Simulation summary

Crystal  Space group  Method  ε1 at 633 nm  Imaginary part of the dielectric function at 633 nm
LaAuSb  P6₃/mmc, #194  r2SCAN+rVV10  9.1  21
Ca₂SnSbO₆  P2₁/m, #11  r2SCAN  2.6  5.7
Hf₂Nb₃P₂  C2/m, #12  r2SCAN  4.0  23
WCrCoIr  Pmmm, #47  r2SCAN  8.4  43
Sc₂AsSe  P6₃/mmc, #194  r2SCAN  5.3  7.1
MnAu3Zn4  I4/mmm  r2SCAN  -5.0  17
LiTh₂Ir₄Si₃  P4̄m2, #115  r2SCAN  7.8  18
Y₅HgSe₄  I4/m, #87  r2SCAN+rVV10  -1.8  11